Crystal  System  Theory  Remark  Result
CH3CHOH adsorbed on Mo(110) precovered with 1.1 PhMe per nm²  1.75 nm² cell  rev-vdW-DF2  this method missed its lab check on clean surfaces  formation energy (gas-phase references: CH4, H2O, H2) 1.05 eV
cyclo[CCHCHCHCH] adsorbed on Ir(211) precovered with 5.5 O per nm²  1.09 nm² cell  rev-vdW-DF2  this method missed its lab check on clean surfaces  formation energy (reference species: CH4(g), H2(g)) 4.90 eV; change in E_ads with respect to the pristine surface (positive = less strongly bound) 0.87 eV
interstitial O in amorphous In-Ga-Zn oxide (In:Ga:Zn = 2:1:2)  at a site where it rests at charge 0 as a peroxide ion, with O bonded to Ga at 2.12 Å, In at 2.23 Å, and O bonded to Ga at 1.94 Å, Zn at 1.97 Å, Fermi level at the conduction band minimum, against ½O2  DD-PBE0  a learned potential made the glass; not checked against measurements, and a related check on crystals missed; one site in one model  formation energy of the defect in the -2 charge state -1.60 eV
substitutional N on the O site in amorphous Ga-Zn-O (Ga:Zn = 1:2)  mean over sites, Fermi level at the conduction band minimum, against ½N2 and ½O2  r2SCAN meta-GGA  a learned potential made the glass; not checked against measurements, and a related check on crystals missed  formation energy of the defect in the +1 charge state 5.73 eV; formation energy of the defect in the -1 charge state 3.71 eV
N_O close to the SiO2–Si3N4 interface  5.2 Å into the amorphous SiO2 from interface 2, at a site bonded to 2 Si, Fermi level at the VBM of amorphous Si3N4, against N2 molecules and O2 molecules  HISS  one site in one model; not converged with the cell's size; not checked against measurements  formation energy, charge state -1 7.01 eV
Ga vacancy near the interface of SiO2 on the polar faces of GaN  3.9 Å into the GaN from interface 2, the N face, (000-1), of GaN against SiO2, at a site bonded to 4 N, Fermi level at the VBM of GaN, against α-Ga  r2SCAN meta-GGA  one site in one model; not converged with the cell's size; an unsure charge correction; not checked against measurements  formation energy, charge state -3 11.14 eV
CH3C(CH)CH3 adsorbed on Al/Ru-terminated RuAl(110)  -  rev-vdW-DF2  this method missed its lab check  formation energy (reference species: CH4(g), H2(g)) 2.52 eV
interstitial hydrogen near the interface between Si2N2O and Si(001)  0.1 Å into the amorphous Si2N2O from interface 2, bonded to 1 N at charge +1, bonded to 1 Si at charge -1, Fermi level at the VBM of Si, against H2 molecules  HISS  one site in one model; its depth differs with its charge; not checked against measurements  formation energy, charge state +1 -0.54 eV; formation energy, charge state -1 1.94 eV
AlH(CH3) on Al/Sc-terminated Al3Sc(111) with 4.3 preadsorbed N(CH3)2 per nm²  1.16 nm² cell  optB88-vdW//rev-vdW-DF2  the same calculation in rev-vdW-DF2 missed its lab check on clean surfaces; the layer rearranges into a higher form than its reference, and a lower one may exist  formation energy relative to Al(s) and CH4(g) -0.69 eV
near-interface V_Ga, fully strained (pseudomorphic) Al0.5Ga0.5N on GaN(0001)  1.6 Å into the GaN from interface 2, the N face, (000-1), of GaN against Al0.5Ga0.5N, at a site bonded to 4 N, Fermi level at the VBM of GaN, against α-Ga  r2SCAN meta-GGA  one site in one model; the defect moves or rebonds away from this site; not converged with the cell's size; not checked against measurements  formation energy, charge state +3 7.18 eV
Cl at an interstitial site in amorphous Ga-Zn oxide (Ga:Zn = 1:5 at. ratio)  at a site where it rests at charge -1 as a chloride ion, with Cl bonded to Zn at 2.35 Å, Zn at 2.47 Å, Fermi level at the conduction band minimum, against ½Cl2  HSE06 hybrid DFT  a learned potential made the glass; not checked against measurements; one site in one model; includes a lasting rearrangement of the glass  formation energy of the defect in the -1 charge state -0.86 eV
near-interface oxygen vacancy in a-ZrO2/a-Al2O3  4.1 Å into the amorphous Al2O3 from interface 1, at a site bonded to 3 Al, Fermi level at the VBM of amorphous ZrO2, against O2 molecules  HISS  one site in one model; includes a wider rearrangement of the stack; not converged with the cell's size; not checked against measurements  formation energy, charge state +1 2.27 eV; formation energy, charge state 0 7.28 eV
Rh(CH3)(CO)2 adsorbed on Rh(100)  -  RPBE//rev-vdW-DF2  the same calculation in rev-vdW-DF2 missed its lab check  E_form using solid Rh and CH4, H2O and H2 gases as references 3.79 eV
atomic O adsorbed on Ru(10-15) precovered with 8.9 O per nm²  1.69 nm² cell  optB88-vdW//rev-vdW-DF2  the same calculation in rev-vdW-DF2 missed its lab check on clean surfaces; the layer rearranges into a lower form than its reference; the search may have missed a lower arrangement of the layer  formation energy (reference species: H2O(g), H2(g)) 0.27 eV
cyclo[CCHCH(O)CHCH] adsorbed on Pt(111)  -  r2SCAN+rVV10//rev-vdW-DF2  the same calculation in rev-vdW-DF2 missed its lab check  formation energy (gas-phase references: H2O, CH4, H2) 6.73 eV
atomic H adsorbed on Si-terminated Mo3Si(110) precovered with 11.1 C per nm²  1.35 nm² cell  RPBE//rev-vdW-DF2  the same calculation in rev-vdW-DF2 missed its lab check on clean surfaces; the surface itself rearranges; the layer rearranges into a lower form than its reference; may include a further rebuilding of the surface  formation energy w.r.t. H2 gas -0.33 eV; change in E_ads with respect to the pristine surface (positive = less strongly bound) -0.40 eV